Calculated properties

- Ti2Zn3Rh3 (Fmmm): PET-OMAD-S (machine-learned potential) ΘD (elastic) 344.4 K
- rhombohedral AlScInYO6 (No. 146): MACE-MPA-0 (machine-learned potential) ΘD (elastic) 558.6 K
- Cu2GaBSe4 (I-4): GGA-PBEsol ΘD (elastic) 321.2 K
- cubic TiSiO4 (No. 216): rigid-ion Morse (force field) ΘD (elastic) 520.3 K
- monoclinic AlInO3 (No. 9): GGA-PBEsol ΘD (elastic) 413.7 K
- tetragonal Ba2SeS (No. 123): PBEsol+D3 ΘD (elastic) 232.6 K
- tetragonal CdBaO2 (No. 123): PBE+D3(BJ) ΘD (elastic) 319.1 K
- orthorhombic SnZnMgO4 (No. 26): MACE-MPA-0+D3(BJ) (machine-learned potential) ΘD (elastic) 424.5 K
- CsPbBrCl2 (P4/mmm): PET-OMAD-S (machine-learned potential) ΘD (elastic) 129.0 K
- monoclinic SnGe2Si7C2 (No. 8): PET-OMat-S (machine-learned potential) ΘD (elastic) 487.6 K
- tetragonal CdMgO2 (No. 123): rVV10 ΘD (elastic) 488.2 K
- triclinic PbSnSi3Ge5 (No. 1): GFN1-xTB (tight binding) ΘD (elastic) 281.8 K
- tetragonal Al2NiCo (No. 123): PET-OMat-S (machine-learned potential) ΘD (elastic) 487.7 K
- monoclinic In4NPAs2 (No. 8): PET-OMat-S (machine-learned potential) ΘD (elastic) 262.5 K
- ZrWO4 (Pc): PET-OMat-S (machine-learned potential) ΘD (elastic) 506.2 K
- tetragonal Hg2TeSe (No. 115): PET-OMAD-S (machine-learned potential) ΘD (elastic) 131.5 K
- monoclinic AlInCu2O4 (No. 12): LDA ΘD (elastic) 454.0 K
- monoclinic AuKO2 (No. 14): SevenNet-l3i5+D3(BJ) (machine-learned potential) ΘD (elastic) 232.9 K
- RuIr2NiAl4 (Pmmm): PET-OMat-S (machine-learned potential) ΘD (elastic) 469.1 K
- cubic Cd3ZnTe4 (No. 215): LDA ΘD (elastic) 179.6 K
- Cd4SeS3 (P-43m): r²SCAN ΘD (elastic) 206.8 K
- monoclinic Al3ScGaInN6 (No. 8): PET-OMat-S (machine-learned potential) ΘD (elastic) 615.2 K
- monoclinic Sn3SiS8 (No. 5): PET-OMat-S (machine-learned potential) ΘD (elastic) 206.5 K
- Ta2Mo8Ge3Si3 (C2): PET-OMat-S (machine-learned potential) ΘD (elastic) 431.3 K
- hexagonal W2TaHf3N6 (No. 174): SevenNet-0 (machine-learned potential) ΘD (elastic) 304.0 K
- SiS2O6 (P21/c): SevenNet-l3i5 (machine-learned potential) ΘD (elastic) 477.3 K
- Ba2SrCaTi4O12 (I4/mmm): rigid-ion Morse (force field) ΘD (elastic) 592.4 K
- triclinic Zr2Zn4SiGeN8 (No. 1): PET-MAD-S 1.6+D3(BJ) (machine-learned potential) ΘD (elastic) 513.4 K
- B2 MgLi: LDA ΘD (elastic) 459.4 K
- NaAgTiWO6 (R3): CHGNet 0.3.0 (machine-learned potential) ΘD (elastic) 345.2 K
- PtNi3Al4 (Cmmm): GGA-PBEsol ΘD (elastic) 425.5 K
- monoclinic Ta2AsP (No. 7): r2SCAN+D3(BJ) ΘD (elastic) 419.3 K